DFT results

WC-type molybdenum mononitride by PBE -> density of states at the Fermi level 0.550 states/eV per atom, mean Fermi velocity 6.286 10⁵ m/s
cobalt(II) telluride in No. 194, -0.75% biaxial strain in the (0001) plane by PBE+SOC -> density of states at the Fermi level 0.818 states/eV per atom
Hg1 Mo4 Pb1 in No. 12 by vdW-DF-C09 -> density of states at the Fermi level 0.683 states/eV per atom
Ga2 Ge2 Pd3 Pt1 in No. 6, on the lattice of Pd3PtGe2Si2 by r²SCAN -> density of states at the Fermi level 0.283 states/eV per atom